{"compound": "Ba4Pb3Ti4Nb4O24", "space_group": "R-3m", "method": "r2SCAN", "formation energy from the elements [eV atom⁻¹]": -2.92}
{"compound": "AcBe2O5Sm", "space_group": "Cc, #9", "method": "r2SCAN", "shear modulus μ [GPa]": 79, "modulus of elasticity [GPa]": 199}
{"compound": "BO3Rh", "space_group": "P63/m, #176", "method": "r2SCAN", "shear modulus μ [GPa]": 48, "modulus of elasticity [GPa]": 124}
{"compound": "ordered CdSe0.25S0.75", "space_group": "I-42m, #121", "method": "HSE06", "V/N [Å^3/atom]": 26.3}
{"compound": "TiVPt4", "space_group": "Pmmm", "method": "r2SCAN", "electrical resistivity of a square nanowire 8 nm wide at 300 K (r2SCAN) [μΩ-cm]": 15.0}
{"compound": "BSnY3", "space_group": "Pm-3m, #221", "system": "nonmagnetic calculation", "method": "r2SCAN", "volumetric mass density [g/cm³]": 5.20, "energy of cohesion [eV atom⁻¹]": 4.96, "electronic DOS g(EF) [per eV per atom]": 0.258}
{"compound": "CsInSb4", "space_group": "Pnma", "system": "temperature: 300, bands: hse06, carriers: electrons, doping: 19", "method": "AMSET without the carriers' screening of phonons (r²SCAN's bands fitted to HSE06's, with spin-orbit coupling)", "AMSET thermopower at n = 10¹⁹ cm⁻³ and T = 300 K [μV K⁻¹]": -180, "peak n-type thermoelectric power factor S²σ at 300 K from AMSET [μW/(cm K²)]": 8.6, "(S²σ)_max along the best-performing axis (n-type, T = 300 K, AMSET) [μW/(cm K²)]": 19.0, "AMSET peak σS² along the most favourable axis divided by σS² along the least favourable axis at equal n-type doping and 300 K": 20.6, "peak dimensionless figure of merit for electron carriers at 300 K with an assumed phonon thermal conductivity κph": 0.22}
{"compound": "AlF5Fe", "space_group": "Cmcm, #63", "method": "r²SCAN+U", "B0 [GPa]": 100}